First-principles data

GeSSe (P3m1), -1% uniaxial strain along [0001] by PBEsol+D3 → energy relative to the unstrained structure 0.381 meV/atom, uniaxial normal stress (compression negative) -0.345 GPa
InGaN2 (P-4m2), +2.4% uniaxial strain along [001], other dimensions held by SevenNet-0 (machine-learned potential) → energy relative to the unstrained structure 5.053 meV/atom, uniaxial normal stress (compression negative) 4.824 GPa
potassium metatantalate (No. 221), under biaxial strain of -1.2% in the (001) plane by DFT-PBE → energy relative to the unstrained structure 5.806 meV/atom, average of the two in-plane principal stresses (tension taken as positive) -6.133 GPa
TiSi2C3 (No. 119), under biaxial strain of +0.5% in the (001) plane by DFT-PBEsol → energy relative to the unstrained structure 0.521 meV/atom, average of the two in-plane principal stresses (tension taken as positive) 1.660 GPa